DFT results

TiTaRu2Al4 intermetallic (P4mm); hybrid DFT (HSE06); theoretical bandgap: 0.0 eV
HgTa2O6 (mercury tantalum oxide) (P4_2/mnm), -3% biaxial strain in the (001) plane; DFT (r2SCAN); theoretical bandgap: 2.6 eV
HfPt2Se6 (hafnium platinum selenide) (C2/m), on the lattice of TiPt2Se6; r²SCAN+D3(BJ); theoretical bandgap: 0.2 eV
Mg3VCo4 intermetallic (R-3m); DFT (r2SCAN); theoretical bandgap: 0.0 eV
Ni6In intermetallic (R-3); DFT-PBEsol; theoretical bandgap: 0.0 eV
SrRu2Se6 (P-31m); LAK; theoretical bandgap: 0.0 eV
In2Ga3Al2P7 (R3m), +1.5% uniaxial strain along [1-100]; hybrid DFT (HSE06); theoretical bandgap: 1.8 eV
Pb2HgSSe2 (Cmc2_1); r²SCAN50; theoretical bandgap: 2.8 eV
double perovskite Ba2MnWO6 (Fm-3m); hybrid DFT (HSE06) (remark: not the ground state); theoretical bandgap: 2.0 eV
VNiGe (vanadium nickel germanide) (P-6m2), +3% shear strain between [0001] and [1-100]; SCAN; theoretical bandgap: 0.0 eV
TiVB2 (titanium vanadium boride) (Amm2); r²SCAN+rVV10; theoretical bandgap: 0.0 eV
La3Mg5ScGa6 intermetallic (F222); DFT-PBEsol; theoretical bandgap: 0.0 eV
ordered NaBr0.5I0.5 (Imma); GW (G0W0 from PBEsol); theoretical bandgap: 5.7 eV
NiAl2 intermetallic (C2/m), -1.5% biaxial strain in the (100) plane; DFT (r2SCAN); theoretical bandgap: 0.0 eV
Ag3CuS2 (I41/a), -0.8% biaxial strain in the (001) plane; DD-r²SCANH; theoretical bandgap: 1.9 eV [expt.: unstrained Ag3CuS2 (jalpaite, I41/amd): optical gap 1.05 eV (optical reflectance)]
Co3Sb (cobalt antimonide) (Pm-3m); PBEsol+DMFT; theoretical bandgap: 0.0 eV
Hf2Zr3N4 (hafnium zirconium nitride) (P-3m1); DFT-PBEsol; theoretical bandgap: 0.0 eV
InAl5N5Sb (Cm); hybrid DFT (HSE06); theoretical bandgap: 0.0 eV
strontium peroxide (SrO2) (Pnma), +0.8% biaxial strain in the (001) plane; hybrid DFT (HSE06); theoretical bandgap: 4.4 eV
Fe7Co3PdNi3 intermetallic (P4mm), +5.4% shear strain between [001] and [100]; rVV10; theoretical bandgap: 0.0 eV
CuSiPS (R3m), on the lattice of CuSiAsS; hybrid DFT (HSE06); theoretical bandgap: 1.1 eV
Ga2AlB2As5 (P1), Cm order with 42% unlike pairs; DFT (r2SCAN); theoretical bandgap: 0.8 eV
C7H3F2N (P2_1/m); GW (G0W0 from PBEsol); theoretical bandgap: 6.1 eV
Y4HfGe3O14 (R-3m); PBE0; theoretical bandgap: 5.9 eV